First-principles data

Compound; Space group; Case; Functional; Remark; ΔE_f [eV atom⁻¹]; experiment
ScInGa2O6; R3; -; PBEsol; -; -2.26; -
GaVC2; P3m1; -; PBEsol; doubtful; 0.50; -
Cd₄ZnHg₃Se₈; Cm; -; PET-MAD-S 1.6 (machine-learned potential); -; -0.58; -
Ni4Si3Ge; Pm; -; PBEsol; -; -0.53; -
Bi₂Sb₂Se₃Te₃; Cm; -; r²SCAN+rVV10; doubtful: it includes the strain energy of another functional's geometry; -0.26; -
BiVC₂; P3m1; -; vdW-DF-C09; -; 0.83; -
Ni₆In₂BiSb; Pmm2; -; PBE; doubtful: it includes the strain energy of another functional's geometry; -0.01; -
TiPtSe2Te2; P3m1; sheet, 1 layer; PBE; doubtful: it includes the strain energy of another functional's geometry; -0.58; -
CsTlTiF₆; P3m1; -; PBEsol; -; -3.02; -
SnGeO₄; P2₁/c; -; SevenNet-0 (machine-learned potential); -; -1.65; -
aluminium antimonide (AlSb); R-3m; two-dimensional crystal, 1L nanosheet; PBE+D3(BJ); -; 0.29; -
Ag₂ReTcO₈; I-4; -; PW91; -; -1.35; -
GeSb₂Se₄; R3m; two-dimensional crystal, 1L nanosheet; PBE; doubtful: it includes the strain energy of another functional's geometry; -0.22; -
perovskite calcium zirconium sulfide; Pnma; -; SevenNet-l3i5 (machine-learned potential); -; -1.74; -
Sr2TiPbO6; P4mm; -; SevenNet-0 (machine-learned potential); -; -2.41; -
In₄Ga₄P₂Sb₅As; Fmm2; -; PET-OMat-S (machine-learned potential); -; -0.14; -
Ru₂Ni; P-3m1; -; PBE; doubtful: it includes the strain energy of another functional's geometry; 0.16; -
TaNbC₂; P-6m2; -; PBE; doubtful: it includes the strain energy of another functional's geometry; -0.48; -
SnGe; Pmma; -; PBEsol; -; 0.06; -
α-manganous sulfate; -; -; PBEsol; doubtful: it includes the strain energy of another functional's geometry; -1.44; formation enthalpy -1065.2 kJ/mol (orthorhombic)
TaNbC; P3m1; -; PBEsol; doubtful: it includes the strain energy of another functional's geometry; -0.61; -
TaWO₄; Cmmm; -; PBE; -; -2.17; -
LiFeSSe; P3m1; -; r²SCAN; -; -0.41; -
CuGa₂SiN₄; P-6m2; -; PBE; doubtful: it includes the strain energy of another functional's geometry; -0.13; -